Compound, Space group, Case, Method, Remark, Result
ordered CsMg₀.₅Cd₀.₅Sb₀.₇₅As₀.₂₅, Fmm2, at 2 GPa, PBEsol, doubtful: the gap is so narrow that the bands may be inverted, directionally averaged hole effective mass (harmonic mean) 0.357 mₑ
AsTeCl, -, 2D sheet, PET-OMat-S (machine-learned potential), -, average in-plane Young's modulus of the sheet 38.89 N/m
Mo2IrCo, P4/mmm, -, r2SCAN, -, E_f -0.1 eV atom⁻¹
Mn₅Ir₄, I4/mmm, -, LDA, not the ground state; doubtful, magnetic moment per atom 0.8 μB per atom
ordered ZnSe₀.₂₅Te₀.₅S₀.₂₅, Cm, -0.8% uniaxial strain along [001], SG4, -, mean atomic volume 24 Å³/atom
ZrMo₂S₈, P-3m1, -, GFN1-xTB (tight binding), doubtful, directionally averaged hole effective mass (harmonic mean) 2.700 mₑ
TaSe₂, R3m, at 6 GPa, r2SCAN+D3(BJ), -, mean density of states in a window of roughly ±0.2 eV centred on E_F 0.728 states/eV per atom; average Fermi velocity 3.047 10⁵ m/s; shear modulus (VRH average) 47.82 GPa; VRH Young's modulus 121.2 GPa; second-order elastic constant C11 207.4 GPa; second-order elastic constant C12 71.09 GPa
ordered LaPd₂Ga₀.₅Al₁.₅, P-4m2, -2.4% uniaxial strain along [001], PBEsol, -, mean atomic volume 19 Å³/atom
KNaMnH₆, F-43m, -, rSCAN, doubtful: it includes the strain energy of another functional's geometry, E_f -0.2 eV atom⁻¹
NiAs-type AlAs, P6₃/mmc, +1% biaxial strain in the (0001) plane, r2SCAN+D3(BJ), -, mean density of states in a window of roughly ±0.2 eV centred on E_F 0.130 states/eV per atom; strain-induced change in total energy 1.965 meV/atom; mean biaxial stress (tension positive) 1.893 GPa
VF₃, C2/m, -, HSE06+D3(BJ), -, computed E_g 3.4 eV
Ag₂AuAl, P4/mmm, -, MS1, -, mean density of states in a window of roughly ±0.2 eV centred on E_F 0.258 states/eV per atom; average Fermi velocity 9.945 10⁵ m/s
SrPdCoAl₅, Imm2, -, r2SCAN, -, E_f -0.5 eV atom⁻¹
C₄₆H₂₆Br₆N₈O₁₂, P-1, at 1 GPa, DD-r2SCANH, -, computed E_g 3.2 eV
MgHgZn2Te2Se2, P1, -, HSE06, -, computed E_g 1.7 eV
MgGeTeO₆, P312, -, HSE06, -, computed direct band gap 4.761 eV
Pt3PdCo4, P4mm, spins ferromagnetic, HSE06, -, magnetic moment per atom 1.2 μB per atom
In2O3, Cmc21, -1.5% biaxial strain in the (001) plane, PBEsol, doubtful, directionally averaged hole effective mass (harmonic mean) 2.516 mₑ
ordered Pt₂CuSe₁.₅S₁.₅, P3m1, -, HSE03, doubtful, computed E_g 0.5 eV
Ti5Al11, P4mm, +2.4% uniaxial strain along [110], BEEF-vdW, -, mean atomic volume 16 Å³/atom
WSnPtS₆, P3m1, on the lattice of VSnPtS6, TASK, -, mean density of states in a window of roughly ±0.2 eV centred on E_F 0.165 states/eV per atom
MoIr₈, I4/mmm, -, PBEsol, -, E_f -0.1 eV atom⁻¹
ordered InSe₀.₅S₀.₅, P-3m1, -, LDA (VWN), -, computed E_g 0.4 eV
orthorhombic CdP₂, -, -, HSE06, -, longest P bond length in the first coordination shell 2.200 Å